| crystal | symmetry | functional | result |
|---|---|---|---|
| Zn2VO4 | P4122 | r2SCAN+U | mean Bader basin volume (Zn) 9.6 Å³; mean Bader basin volume (V) 6.7 Å³; mean Bader basin volume (O) 12.0 Å³ |
| Ti-Nb-Mo compound Ti3Nb2Mo3 | Immm | r²SCAN | permittivity at 633 nm (ε1) -3.6; permittivity at 633 nm (ε2) 27 |
| LaGeI | P-3m1 | r2SCAN+rVV10 | field gradient Vzz (La) -2.25 ×10²¹ V/m²; field gradient's asymmetry (La) 0.00; quadrupole coupling size (La) 11.2 MHz; highest NQR line (La) 2.40 MHz; field gradient Vzz (Ge) -11.6 ×10²¹ V/m²; field gradient's asymmetry (Ge) 0.00 |
| V6CrRu5 | Immm | r²SCAN | nearest neighbours (V–Cr) 2.52 Å; nearest neighbours (V–Ru) 2.56 Å |
| silver copper fluoride (AgCu5F12) | P-1 | r2SCAN+U | net moment 0.0 μB/atom |
| Mg-Rh-Bi compound Mg4Rh2Bi5 | P2/m | r²SCAN | bulk modulus 47 GPa |
| Y-Ag-Ga compound YAgGa3 | I4mm | r²SCAN | colour CIELAB (L*) 83; colour CIELAB (a*) 2; colour CIELAB (b*) 2; colour CIELAB (C*) 2 |
| rhodium iridium silicide (RhIr3Si2) | Pmc21 | r²SCAN | bulk modulus 286 GPa |